Calculated properties

PBEsol predicts that SiO2 (space group I-4m2) (+0.75% biaxial strain in the (100) plane) has an E<sub>strained</sub> − E<sub>unstrained</sub> of 0.707 meV atom⁻¹ and an average in-plane stress (σ<sub>xx</sub> + σ<sub>yy</sub>)/2 (tensile > 0) of 0.881 GPa.
rigid-ion Morse (force field) predicts that tetragonal barium titanate (space group P4mm, no. 99) (+1.5% biaxial strain in the (001) plane) (remark: doubtful) has an E<sub>strained</sub> − E<sub>unstrained</sub> of 3.565 meV atom⁻¹ and an average in-plane stress (σ<sub>xx</sub> + σ<sub>yy</sub>)/2 (tensile > 0) of 2.920 GPa.